Calculated properties

InGaZnO$_4$ with an amorphous structure, O atom (bonded to 1 In and 3 Zn; 3.25 Å from the defect) at interstitial H (charge +1; as a hydroxyl; nearest metals Ga at 2.4 Å, Zn at 2.5 Å, Zn at 2.7 Å, Zn at 2.8 Å and Ga at 2.9 Å) by DFT (r2SCAN) (remark: such values missed their lab check; a learned potential made the glass; includes a lasting rearrangement of the glass) => ¹⁷O quadrupole coupling constant (C_Q) 1.69 MHz, asymmetry η$_Q$ of the quadrupole coupling tensor 0.72